Simulation summary

* ordered Cd0.5Zn0.5Se (space group R3m), (11-20) surface plane, 10.3 Å film: HSE06@PBE conduction band minimum below the vacuum level 3.91 eV